First-principles data

Compound; Space group; System; Method; Remark; Work function [eV]
Al2Nb3C(001) surface; P4_132; 7.1 Å thick film; MVS; -; 3.94
CaNiRuGe2; I-4m2; (100) surface, 6.0 Å film; DFT (PBEsol); -; 4.22
VZrGe(001) surface; I4/mmm; 21.6 Å thick film; vdW-DF-C09; -; 2.66
OsRuTe4(110) surface; P2/m; 6.4 Å thick film; HISS+SOC; -; 4.63
Sn2Ca6O(111) surface; Fm-3m; 11.2 Å thick film; PBEsol+D3(BJ); -; 3.36
filled Re3B-type V3PN(110) surface; -; 8.8 Å thick film; hybrid DFT (HSE06); -; 3.82
FeNi6; R-3; (10-11) surface, 4.1 Å film; r²SCAN+rVV10; -; 4.23
Ti4SiBi2(101) surface; I4/mcm; 6.6 Å thick film; optB88-vdW; -; 3.70
samarium orthovanadate (SmVO4); -; (101) film, slab thickness of about 9 Å; DFT (PBEsol); -; 5.43
Ga2Ir2ScMg(11-20) surface; P-3m1; 4.3 Å thick film; HSE12; doubtful; 4.10
Sc3Ir2Cu; P4/mmm; (110) surface, 8.9 Å film; DFT-LDA; -; 3.65
Pd3Rb2S4(010) surface; Fddd; 10.7 Å thick film; hybrid DFT (HSE06); -; 4.29
Sc3As2S; P-3m1; (10-10) surface, 16.3 Å film; optPBE-vdW; -; 4.10
In2CuLa(110) surface; Cmcm; 8.3 Å thick film; DFT (r2SCAN); -; 4.11
In4AgZr5(110) surface; P4/mmm; 8.8 Å thick film; vdW-DF3-opt1; -; 4.03
L12 Rh3Nb(111) surface; -; 4.4 Å thick film; r²SCAN+SOC; -; 4.83
AuNb4(100) surface; C2/m; 6.7 Å thick film; DFT (PBEsol); -; 3.68
AgAuCa6(100) surface; I4/mmm; 5.2 Å thick film; DFT (PBEsol); -; 2.72
Sn2SSe2Te(110) surface; Imm2; 5.4 Å thick film; DFT (PBEsol); -; 4.71
PdIr2Y4(10-11) surface; R-3m; 4.1 Å thick film; DFT (r2SCAN); -; 2.35
Au2AgIn2; Pmmn; (100) surface, 9.2 Å film; DFT (PBEsol); -; 4.60
Zn4Mg5(100) surface; I4/mmm; 8.7 Å thick film; HSEsol; -; 3.47
Al2In4Sr3(010) surface; C2/m; 7.3 Å thick film; HISS; -; 3.60
Zn4ScLa5; -; (110) film, ~8 Å thick, outermost Zn replaced by Hg; optPBE-vdW; -; 3.51
AgRuO4(010) surface; P-1; 14.4 Å thick film; DFT (r2SCAN); -; 5.61
Al2Ag4La; -; (100) film, ~10 Å thick, indexed on the ordered crystal's axes; DFT (r2SCAN); -; 3.84
NiPd3Fe2(100) surface; C2/m; 7.9 Å thick film; DFT (PBEsol); -; 4.37
CoZrGe(001) surface; P4/nmm; 12.8 Å thick film; DFT (PBEsol); -; 3.13
FeBa3Sb2O6(10-10) surface; P-3m1; 15.0 Å thick film; DFT (PBEsol); not the ground state; 3.06
NbZr3Hf; -; (010) film, ~14 Å thick, indexed on the ordered crystal's axes; DFT (PBEsol); -; 3.83
Sc5SiTe4(100) surface; I4/m; 9.1 Å thick film; DFT (r2SCAN); -; 3.27
NiAuSnSb; P3m1; (11-20) surface, 8.2 Å film; hybrid DFT (HSE06); -; 4.70